First-principles data

Task: estimate the HSE06 hybrid DFT result for Ti on the Si site paired with a H interstitial in 4H-carborundum (space group P6₃mc, #186).
Answer: (+/-) transition level above the valence band 1.83 eV and (+/-) transition level below the conduction band 1.31 eV